PBEsol run on tetrataenite (NiFe) finished: a-axis length = 2.474 angstrom, cell parameter along the c axis = 3.524 angstrom, density = 8.818 g/cm3, mean nearest-neighbour distance = 2.474 angstrom; vs expt.: a = 2.533, c = 3.582 Å (tetrataenite, X-ray diffraction); NiFe (tetrataenite, P4/mmm): density 8.275 g/cm³ (calculated from cell)
GFN1-xTB (tight binding) run on trigonal ordered Ga₀.₅Al₀.₅P in P3m1, no. 156, uniaxial strain ε = -0.8% along [0001] finished: E(ε) − E(0) = 0.591 meV atom⁻¹, axial stress under uniaxial loading (tensile positive) = -1.077 GPa
PBE run on tetragonal CaTiO₂S in P4/mmm, no. 123 (remark: doubtful) finished: orientationally averaged electronic relative permittivity ε_r,∞ = 8.367, direction-averaged n(0) = 2.893
PET-MAD-S 1.6 (machine-learned potential) run on tetragonal ordered AlAs₀.₂₅Sb₀.₇₅ in P-4m2, no. 115 finished: elastic constant C44 = 41.11 GPa